Simulation summary

trigonal SnCdPb4S6 (P-3m1); LAK (remark: doubtful: it includes the strain energy of another functional's geometry); ΔHf: -0.67 eV atom⁻¹